[r2SCAN meta-GGA] tetragonal pentamolybdenum trisilicide [I4/mcm], W5Si3 prototype, fully relaxed shear in the (110)[1-11] slip system: Mo-Si bond length (most elongated bond of this type) under a shear strain of 0% = 2.528 Å, Mo-Si bond length (most elongated bond of this type) under a shear strain of 1.4% = 2.541 Å, Mo-Si bond length (most elongated bond of this type) under a shear strain of 3.5% = 2.563 Å, Mo-Si bond length (most elongated bond of this type) under a shear strain of 7% = 2.605 Å, Mo-Si bond length (most elongated bond of this type) under a shear strain of 10.5% = 2.653 Å, Mo-Si bond length (most elongated bond of this type) under a shear strain of 14% = 2.710 Å